Simulation summary

r2SCAN run on cubic Y₄IrIn in F4̄3m finished: formation energy = -0.65 eV/atom
G₀W₀@r2SCAN run on BiInS in C2/m finished: computed band gap by G0W0 = 0.87 eV
r2SCAN run on Ti2MoGe6 in C222 finished: shear modulus = 111 GPa, Young's modulus = 264 GPa
r2SCAN run on tetragonal MgIn₂GeN₄ in I4̄2m finished: bulk modulus = 149 GPa
r2SCAN run on Sm2Ru3Ge5 in P4/mnc finished: density = 9.10 g/cm³, energy above competing phases = 6 meV/atom, states at Fermi level = 0.29 per eV per atom
r2SCAN run on monoclinic Mn₃Pd₇ in C2/m finished: shear modulus = 57 GPa, Young's modulus = 153 GPa
r2SCAN run on tetragonal TiNbC₂ in I4₁/amd finished: volume = 10.7 Å³/atom
r2SCAN run on hexagonal ScAlCO in P6₃mc finished: formation energy = -1.94 eV/atom